formula; symmetry; system; measured; functional; remark; result
Co2Ni3Si10; Immm; -1.5% uniaxial strain along [100]; -; SevenNet-l3i5 (machine-learned potential); -; volume per atom 13.0 Å³ per atom
SnGeSi2O8; P1; biaxial ε∥ = -2.4%, (001) plane; -; GGA-PBEsol; -; "d_max from O to its first coordination shell 1.971 Å; ε⊥ (normal to the (001) plane) 0.599 %"
CrRbO2; R-3m; at p = 10 GPa; -; GGA-PBEsol; -; total magnetic moment per atom 0.73 μB per atom
Al3PAsSb; Cm; -; -; GGA-PBE; -; "mass density 3.480 g cm⁻³; mean nearest-neighbour distance 2.456 Å; lattice constant a 13.63 Å; cell parameter along the b axis 4.110 Å; unit cell dimension c 5.811 Å; conventional unit cell angle β 115.2 deg"
RbScO2; P6_3/mmc; biaxial ε∥ = -4.5%, (0001) plane; -; GGA-PBE; -; ε⊥ (normal to the (0001) plane) 1.536 %
Sr2CP2Cl2; C2/m; -; -; PW91; doubtful; electron band mass 3.64 m0
FeCoNi2; C2/m; -; -; DFT-LDA; -; enthalpy of formation 0.01 eV atom⁻¹
PdNiGe2; Pmn2_1; -0.5% axial strain in the [001] direction; -; GGA-PBE; -; "lattice constant a 3.575 Å; cell parameter along the b axis 5.625 Å; unit cell dimension c 6.054 Å; mass density 8.467 g cm⁻³; mean nearest-neighbour distance 2.437 Å; smallest first-neighbour distance of nickel 2.446 Å"
TaSiC2; P3m1; -; -; GGA-PBE; doubtful: it includes the strain energy of another functional's geometry; enthalpy of formation 0.00 eV atom⁻¹
4H-zinc monosulfide; P6_3mc; biaxial ε∥ = +1.5%, (0001) plane; "unstrained ZnS (4H, P63mc): a = 3.814, c = 12.46 Å; unstrained ZnS (phase not stated): density = 4.079 g/cm³ (300 K)"; GGA-PBEsol; -; "lattice constant a 3.844 Å; unit cell dimension c 12.28 Å; mass density 4.120 g cm⁻³; mean nearest-neighbour distance 2.328 Å; smallest first-neighbour distance of zinc 2.325 Å; d_max from Zn to its first coordination shell 2.341 Å"
MoSeTe; P-6m2; -; -; optB88-vdW; doubtful; hole effective mass (harmonic mean over directions) 1.024 m0
Zn3InScO6; R3m; -; -; MACE-MPA-0+D3(BJ) (machine-learned potential); -; "elastic stiffness c44 42.26 GPa; Poisson's ratio (Voigt–Reuss–Hill average) 0.354; speed of sound (longitudinal, polycrystalline) 6.084 km s⁻¹; polycrystalline transverse sound velocity 2.893 km s⁻¹; Debye temperature from elastic wave velocities 414.9 K"
ThOs2; Fd-3m; -; -; PET-OMat-S (machine-learned potential); -; "Voigt–Reuss–Hill shear modulus 18.96 GPa; Hill-averaged Young's modulus 55.17 GPa; elastic stiffness c11 216.9 GPa; elastic stiffness c12 197.8 GPa; elastic stiffness c44 29.91 GPa; Poisson's ratio (Voigt–Reuss–Hill average) 0.455"
wurtzite indium monophosphide; P6_3mc; -; InP (cubic, F-43m): Debye temperature = 420 K (300 K); DFT-LDA; -; Debye temperature from elastic wave velocities 298.5 K
ilmenite-type magnesium metastannate; R-3; at p = 5 GPa; -; r²SCAN; -; "mass density 5.790 g cm⁻³; mean nearest-neighbour distance 2.021 Å; minimum nearest-neighbour distance for Sn 2.018 Å"
CaMgCl4; C2/m; -; -; r2SCAN0; -; calculated bandgap 7.62 eV
SrSn2As2; R-3m; +1.6% biaxial strain in the (0001) plane; -; GGA-PBEsol; -; "energy relative to the unstrained structure 4.337 meV atom⁻¹; average in-plane stress (tensile positive) 1.590 GPa"
ZrSiC2; R3m; -; -; PBE0; -; calculated minimum vertical band gap 2.425 eV
Cd2Mg2S3Te; Pmmm; -; -; DFT-LDA; -; N(E) within ~0.2 eV of EF 0.096 states/eV per atom
Ga2Al3NP4; Cm; -1% biaxial strain in the (100) plane; -; GGA-PBEsol; -; "energy relative to the unstrained structure 2.246 meV atom⁻¹; average in-plane stress (tensile positive) -1.994 GPa"
HgZnS2; P63mc; -; -; PET-OMAD-S+D3(BJ) (machine-learned potential); -; volume per atom 21.4 Å³ per atom
In6GaSb7; R3m; biaxial ε∥ = -0.8%, (0001) plane; -; PET-OMAD-S (machine-learned potential); -; volume per atom 33.4 Å³ per atom
SrCaTi2O6; I-42m; biaxial ε∥ = -3.6%, (001) plane; -; GGA-PBEsol; -; "hole effective mass (harmonic mean over directions) 0.818 m0; energy relative to the unstrained structure 31.32 meV atom⁻¹; average in-plane stress (tensile positive) -12.78 GPa"
wurtzite MgO; P63mc; -; MgO (phase not stated): static permittivity = 9.65 (298 K, 10 kHz to 1 MHz); r²SCAN; -; static k value 5.8